LuBe13 (Fm-3c): theory against experiment

Density
- lab: 3.681 g/cm³ (X-ray density)
- calculated, r²SCAN: 3.77 g/cm³